DFT results

LDA gives the (11-20) surface of Bh CoPt (P-6m2) (6.7 Å film) a magnetic moment of 1.1 μB per atom.